DFT results

Crystal, Space group, System, Theory, Remark, Electron affinity [eV], experiment
Hf2S3Se, Pm, "sheet, 1 layer", rVV10, -, 5.15, -
InBiTe₂(112̄0) slab, R3̄m, 4.5 Å film, r2SCAN, -, 3.83, -
Sn₃Se₂S₄, P1̄, "ultrathin sheet, 1 layer", LDA, -, 5.48, -
Cs2SnCl2At2, I4/mmm, "(100) surface, 5.6 Å film", HSE06, -, 2.23, -
Sn2Se3, R-3c, "(10-11) surface, 5.8 Å film", N12-SX, doubtful: this k-mesh is coarse for a metal, 4.33, -
B5SbAs4, R3m, "(11-20) surface, 3.4 Å film", vdW-DF-C09, -, 4.11, -
SrAu2SnS4, I222, "(100) surface, 6.5 Å film", PBEsol, -, 3.75, -
InGaS₂Se, Cmc2₁, "ultrathin sheet, 3 layers", HSE06+D3, doubtful: the cell may not be fully relaxed, 4.37, -
ordered Cd₀.₅Hg₀.₅S(112̄0) slab, R3m, 8.3 Å film, HSE06@PBE, -, 4.43, -
AsP₃, Cm, "ultrathin sheet, 4 layers", HSE06+D3(BJ), doubtful, 5.01, -
In2Ga3N3As2, Cm, "(010) surface, 3.6 Å film", r2SCAN, -, 3.48, -
CaBi₂O₆(112̄0) slab, P3̄1m, 8.3 Å film, r2SCAN, -, 6.29, -
rock-salt ZnO, Fm-3m, "(110) surface, 6.0 Å film", PBEsol, -, 5.24, ZnO (P63mc): electron affinity 4.35 eV (approximate)
Ga₃Al₂N₂Sb₃(010) slab, Cm, 7.7 Å film, PBEsol, -, 3.97, -
BiAlO₃, -, "(001)-cut slab, about 10 Å thick (on the ordered crystal's own axes), with La for the outermost Bi", HISS+SOC, -, 2.42, -
alpha-Mg₂C₃(100) slab, -, 13.2 Å film, PBEsol+D3(BJ), -, 3.58, -